Computed values

Calculations on Zr2AsSe6 in C2/m, No. 12 with r2SCAN+rVV10 yield an imaginary dielectric function ε2 (interband only) at 0.5 eV of 11, an imaginary dielectric function ε2 (interband only) at 0.75 eV of 8.1, an imaginary dielectric function ε2 (interband only) at 1 eV of 4.5, an imaginary dielectric function ε2 (interband only) at 1.25 eV of 2.9, an imaginary dielectric function ε2 (interband only) at 1.5 eV of 8.7 and an imaginary dielectric function ε2 (interband only) at 2 eV of 7.9. With DFT-r2SCAN, we obtain for Ga2AgMg3 in P4/mmm, No. 123 a V/N of 18.4 Å3/atom. With DFT-r2SCAN, we obtain for InCuNi2 in Pmmn, No. 59 an electric field gradient (EFG) Vzz at nickel nuclei of 0.84 ×10²¹ V/m², an electric field gradient asymmetry η at the nickel nucleus of 0.14, an absolute value of the nuclear quadrupole coupling constant of nickel of 3.30 MHz, a highest Ni NQR frequency of 1.66 MHz, an electric field gradient (EFG) Vzz at copper nuclei of 0.65 ×10²¹ V/m² and an electric field gradient asymmetry η at the copper nucleus of 0.71. Calculations on C15H19ClO3 in P-1 with r2SCAN+rVV10 yield a first-neighbor distance r(C–H) of 1.08 Å, a first-neighbor distance r(C–O) of 1.21 Å, a nearest-neighbour C–C distance of 1.38 Å and a first-neighbor distance r(C–Cl) of 1.73 Å. Calculations on Bi2InMg in P4/mmm, No. 123 with r2SCAN+rVV10 yield a modulus of rigidity of 6.8 GPa, a Young modulus of 19.3 GPa, a Poisson coefficient of 0.43, a mass density of 8.31 g/cc, an incompressibility K of 42.5 GPa and a universal anisotropy index A^U of 3.3. Calculations on Zr3C2 in P-3m1 with DFT-r2SCAN yield an unscreened intraband plasma energy of 3.01 eV, a smallest principal value of unscreened ħω_p of 2.19 eV, an energy of the lowest-lying plasmon of 16.27 eV, a solar energy absorption of an opaque layer of 50 %, a visible light transmittance of a 10 nm film of 36 % and a hyperbolic bandwidth of 0.00 eV. Calculations on Ga3IrBa2 in P63/mmc, No. 194 with DFT-r2SCAN yield a barium 5d density of states at the Fermi energy per eV per barium atom of 0.53, an iridium 5d density of states at the Fermi energy per eV per iridium atom of 0.62, a gallium 4s density of states at the Fermi energy per eV per gallium atom of 0.060 and a gallium 4p density of states at the Fermi energy per eV per gallium atom of 0.54. With r2SCAN+rVV10, we obtain for Np2LiRb2S6 in C2/m, No. 12 a first-neighbor distance r(Np–S) of 2.63 Å, a first-neighbor distance r(Li–S) of 2.77 Å and a first-neighbor distance r(Rb–S) of 3.30 Å.